{"formula": "bare β-Si3N4(10-10)", "case": "Ga atom (in a molecule with no bond to the surface; bonded to 2 C) of intact adsorbed GaMe3, coverage 0.76 per nm²", "xc": "r2SCAN ΔSCF on r2SCAN+rVV10 geometries", "remark": "not checked against measurements; partly dissociated, with a bond stretched by over 18%; at best metastable, as a reacted form is lower; less sure, as electrons probably drifted into a level that the hole pulls down; a charge-transfer final state, so the main line may lie higher", "ΔE_B(Ga 2p3/2) with Ga bonded to 3 C in gas-phase GaMe3 as zero [eV]": 2.38, "core-hole screening contribution to the Ga 2p3/2 BE shift, referenced to Ga bonded to 3 C in gaseous TMG [eV]": -1.76}
{"formula": "amorphous InGaZnO4 surface at a coverage of 6.9 OH per nm²", "case": "Ga atom (in C2H6GaO; bonded to O and C, and to 2 O of the surface) of the adsorbed product of the step O-GaEt2* + H2O → O-GaEt(OH)* + C2H6 (earlier: GaEt3 binds at O-H and loses Et as C2H6), coverage 0.86 per nm²", "xc": "HSE06 ΔSCF on r2SCAN+rVV10 geometries", "remark": "not checked against measurements; one small patch, and a learned potential made the glass; the surface is metastable, as it has a lower form; the product may have lower forms", "Ga 2p3/2 BE shift relative to Ga with 3 C neighbors in free GaEt3 molecules [eV]": -0.66}